Simulation summary

gas-phase reaction e + SnBrI3 → SnI3 + Br⁺ + 2e by PBE0-D3(BJ)//ωB97X-D3(BJ) (remark: not checked against measurements) -> thermochemical threshold energy at 0 K 14.58 eV